DFT results

| crystal | space group | case | functional | remark | top zone-centre optical mode [cm⁻¹] |
|---|---|---|---|---|---|
| MoPt | P4/mmm | - | DFT-PBEsol | without LO-TO splitting | 190 |
| perovskite ScLaO$_{3}$ | - | (001) plane strained biaxially by +1.6% | DFT-r2SCAN | without LO-TO splitting | 649 |